Simulation summary

V6AlSb [Pm-3] by r²SCAN → Re εr at 633 nm wavelength -1.0, absorptive part ε2 of the complex permittivity for 633 nm light 31